DFT results

compound	functional	Hirshfeld charge of the rhodium atom in the product [e]
the gas-phase oxidative addition Rh(EtCp) + Cl2 → Rh(EtCp)Cl2	ωB97X-D3(BJ)	0.39